DFT results

DFT-r2SCAN predicts that IrCuB (Fdd2) has an average DOS within approximately ±0.4 eV of the Fermi level of 0.208 states/eV per atom. HISS predicts that a bromine-for-carbon substitution (Br(C)) in Nb2GaC MAX phase (No. 194) (1 of 8 replaced) has an average DOS within approximately ±0.4 eV of the Fermi level of 0.348 states/eV per atom. DFT-PBEsol gives a neutral interstitial oxygen atom (O(i)) in V4PdS8 (vanadium palladium sulfide) (No. 119) (26-site supercell) an average DOS within approximately ±0.4 eV of the Fermi level of 0.668 states/eV per atom, a spin polarization P close to the Fermi level of 4.57 %, a net spin magnetic moment per cell of 2.022 μ_B and a largest atomic spin magnetic moment of 0.651 μ_B. DFT-PBEsol predicts that a zinc-for-copper substitution (Zn(Cu)) in LaYAgCu intermetallic (No. 99) (1 of 8 replaced) has an average DOS within approximately ±0.4 eV of the Fermi level of 0.896 states/eV per atom. DFT-PBEsol predicts that Ti substituting for Nb in NbCoAl (I4mm) (1 in 9) has an average DOS within approximately ±0.4 eV of the Fermi level of 0.864 states/eV per atom, a net spin magnetic moment per cell of 0.000 μ_B and a largest atomic spin magnetic moment of 0.000 μ_B. DFT-HSE06 predicts that InSn2Sb3 (indium tin antimonide) (No. 139) (remark: doubtful) has an average DOS within approximately ±0.4 eV of the Fermi level of 0.446 states/eV per atom. SCAN+rVV10 predicts that a rhenium-for-silicon substitution (Re(Si)) in CaF2-type CoSi2 (1 of 16 replaced) has an average DOS within approximately ±0.4 eV of the Fermi level of 0.299 states/eV per atom. DFT-PBEsol predicts that a sulfur-for-carbon substitution (S(C)) in Ge2SiC (No. 160) (14.3% S substitution) has an average DOS within approximately ±0.4 eV of the Fermi level of 0.202 states/eV per atom. DFT-r2SCAN predicts that a titanium-for-zirconium substitution (Ti(Zr)) in ZrAu2Al intermetallic (No. 225) (1 of 8 replaced) has an average DOS within approximately ±0.4 eV of the Fermi level of 0.348 states/eV per atom. LAK predicts that C16 Al2Cu has an average DOS within approximately ±0.4 eV of the Fermi level of 0.317 states/eV per atom. r²SCAN+rVV10 gives MgScPdNi intermetallic (No. 216) an average DOS within approximately ±0.4 eV of the Fermi level of 0.588 states/eV per atom. DFT-HSE06 gives a neutral silicon-site vacancy (V(Si)) (site 5 of 9) in SnGe4Si9 (No. 160) (42-site supercell) an average DOS within approximately ±0.4 eV of the Fermi level of 0.114 states/eV per atom.